Simulation summary

- MgMnIn4S8 (R3m): AM05 (remark: not the ground state) maximum atom-resolved spin moment 4.326 Bohr magnetons
- (11-20)-oriented TiNbNi2Zn2 surface (P-3m1), 8.5 Å thick film: r2SCAN specific surface energy 2.30 J m⁻²
- RbB2NbO6 (Pmn21), Mo substituting for Nb (MoNb), 1 in every 4 substituted: r2SCAN lattice constant a 7.439 angstrom, lattice parameter b 3.938 angstrom, unit cell dimension c 9.399 angstrom, average nearest-neighbor distance at the 6-coordinate dopant site 1.974 angstrom, lattice volume change on a per-atom basis -2.033 %
- HfSnGe2O8 (Imm2), neutral antisite Sn on the Ge sublattice (SnGe) (site 1 of 2), 36-atom supercell: r2SCAN mean radial displacement of the defect's first coordination shell (positive outward) 0.110 angstrom, greatest distance moved by any host atom 0.155 angstrom
- Pd6Ag2B (Fm-3m), (111) surface, 18.5 Å film: PET-OMat-S (machine-learned potential) specific surface energy 1.10 J m⁻²
- YPo (Fm-3m): PBEsol ΔEf -0.99 eV per atom
- (001)-oriented Y2Pt6Al surface (C2/m), 6.0 Å thick film: r2SCAN WF 4.51 eV
- Pb7SnS8 (I4/mmm), Ag substituting for Pb (AgPb) (site 1 of 2), 1 in every 14 substituted: PBEsol (remark: doubtful) energy of substitution 1.40 eV
- NiWO4 (P2/c): HSE06 (remark: not the ground state) shortest interatomic distance 1.789 angstrom
- Sc3Ru2Cu (P4/mmm): vdW-DF-C09 (remark: doubtful: it includes the strain energy of another functional's geometry) ΔEf -0.52 eV per atom
- U2Co3Si (P63/mmc): PBEsol near-Fermi-level density of states (DOS, window half-width ≈ 0.4 eV) 1.571 states/eV per atom, spin polarization near EF 3.05 %, maximum atom-resolved spin moment 0.109 Bohr magnetons
- ZrTiCoPd (P4mm), (110) surface, 8.3 Å film: HSE06 WF 3.80 eV